| crystal | space group | case | functional | remark | result |
|---|---|---|---|---|---|
| Hf0.741Ti0.259Se2 | P-3m1 | disordered solid solution | r2SCAN+rVV10 | - | average nearest-neighbor distance d(Hf–Se) 2.66 Å; average nearest-neighbor distance d(Ti–Se) 2.58 Å |
| zircon-type scandium arsenate | - | Sc on the As site (Sc_As), growth conditions giving the lowest defect formation energy | r2SCAN with HSE06 band edges | - | formation energy for E_F in the middle of the band gap 3.49 eV |
| gallium phosphide | - | B hopping between interstitial positions, q = +1 | CCSD(T) embedded in RPA+ | - | activation energy for 3D migration 0.77 eV |
| alpha-tin selenide | - | Sn on the Se site (Sn_Se) | r2SCAN+rVV10 with HSE06 band edges | further charges may be stable | full width at half maximum of the emission band at 300 K for electron capture at charge +4 0.22 eV |